Computed values

| Compound | Symmetry | System | Method | Remark | Surface formation energy [J m⁻²] |
|---|---|---|---|---|---|
| AgAlTeSe | Cc | (20-1) face | r²SCAN | - | 0.4 |
| CaAu | Cmcm | (150) face | r²SCAN | - | 0.8 |
| BaAu3Sb | P4/nmm | (100) face | r²SCAN | - | 0.5 |
| LiGaSi | F-43m | (111) face | r²SCAN | may be polar | 1.0 |
| Sc5Co | C2/m | (201) face | r²SCAN | - | 1.2 |
| beta-Ga2Se3 | Cc | (021) surface | r²SCAN | - | 0.5 |
| tetragonal zircon BiVO4 | - | (301) face | r²SCAN | - | 0.5 |
| α-MnTe | P63/mmc | (10-11) surface | r²SCAN | may be polar | 0.6 |
| V3Zn2N | P4132 | (111) face | r²SCAN | - | 2.6 |
| TaW3 | Fm-3m | (211) surface | r²SCAN | - | 3.7 |
| Sr3Bi2O6 | I4/mmm | (101) face | r²SCAN | perhaps lowered by a distortion | 0.0 |
| Li3CuV4O12 | C2 | (110) surface | r²SCAN | - | 0.3 |
| CaAgAs | P-62m | (10-10) face | r²SCAN | - | 1.0 |
| TiV5 | C2/m | (111) face | r²SCAN | - | 2.5 |
| ZrTi3 | P63/mmc | (21-30) face | r²SCAN | - | 2.0 |
| Hg3CdS4 | I-42m | (110) surface | r2SCAN+rVV10 | - | 0.4 |
| AgCdGaTe3 | I-42d | (106) face | r2SCAN+rVV10 | - | 0.4 |
| NdPtIn | P-62m | (11-20) surface | r²SCAN | - | 1.2 |
| CaPd3P2 | C2/m | (51-2) face | r²SCAN | - | 1.1 |
| Ta4MoFe | P4/mmm | (103) face | r²SCAN | - | 2.7 |
| La3Co2Ga3 | Cmcm | (010) face | r²SCAN | - | 0.7 |
| HfWSi | Pnma | (101) face | r²SCAN | - | 2.6 |
| Cu3AsTe4 | I-42m | (213) face | r²SCAN | - | 0.3 |
| BaMgO2 | P3121 | (11-21) face | r²SCAN | - | 1.1 |
| Gd3Pd4Zn4 | Immm | (011) face | r²SCAN | - | 1.2 |
| MnFe2Sn3 | Cmmm | (010) face | r²SCAN | - | 1.0 |
| Zr2FeCo3 | R-3m | (11-20) face | r²SCAN | - | 2.4 |
| Rb2S3 | Cmc21 | (111) face | r2SCAN+rVV10 | - | 0.3 |
| Ba2H3I | P-3m1 | (10-12) face | r²SCAN | - | 0.4 |
| β-As2Te3 | - | (0001) face | r2SCAN+rVV10 | - | 0.2 |
| Fe13Co2 | C2/m | (312) face | r²SCAN | - | 2.6 |
| PdSe4S2I2 | P-1 | (100) face | r2SCAN+rVV10 | - | 0.2 |